DFT results

Compound	Case	Method	Remark	Zn 2p3/2 final-state shift vs. the substrate line [eV]
hydroxyl-covered wurtzite-type ZnO(0001) bearing 5.6 bridge-bonded OH groups per square nanometer	surface Zn atom (bonded to 4 O, and to Cl of the adsorbate; 1.2 Å below the adsorbate-free surface's top heavy atom) beside reacted BCl3 (split into BCl (on O) and 2 × Cl (on Zn)), at a coverage of 0.92/nm²	r2SCAN ΔSCF on r2SCAN+rVV10 geometries	its lab check passed, but had no case like this; the slab has an unscreened polarization field; other products may be lower	0.27